According to r2SCAN meta-GGA, an O atom (bonded to 1 In, 1 Ga and 2 Zn; 3.21 Å from the defect) at an O vacancy (charge +2; the missing O was bonded to 2 Ga and 1 Zn; nearest metals Ga at 2.1 Å, Zn at 2.2 Å, Ga at 2.6 Å, Zn at 3.0 Å and In at 3.2 Å) in glassy InGaZnO4 (remark: not checked against measurements; a learned potential made the glass; without the cell's charged background, about 0.2 eV higher per unit of positive charge; with the core hole its sign may differ) has an O 1s binding energy shift in the initial-state approximation, relative to the O mean in the pristine film of 0.76 eV and an initial-state contribution to the O 1s binding energy shift, referenced to the same atom with no defect present of 0.17 eV.
According to transition-state theory on HSE06-D3(BJ)//r²SCAN+rVV10, (1-ethyl-1,4-cyclohexadiene)(ethylbenzene)ruthenium adsorbed on a full inhibitor layer of butylphosphonic acid (bound by BuPO3H2 + OH* → PC4H10O3* + H2O; 3.4 per nm²) on amorphous SiO2 with 4.1 OH per nm² (1.45 nm² cell, gas at 10 Pa) (remark: not checked against measurements; one patch of a glass that a learned potential made; the slab has a lower form; with estimated vibrations) has a log10 of the equilibrium fractional coverage by the intact molecule at 250 °C, ignoring reactions of -7.8.
At the DFT (PBEsol) level, hcp-Ru STGB (10-13)[1-210] with Mn solute (one segregated atom for every 0.67 nm² of boundary) (remark: only its sign in r2SCAN was checked against measurements) shows a Rice-Wang strengthening energy per solute atom (positive = strengthening, negative = embrittling), solute in its most stable site on either fracture surface of -0.24 eV.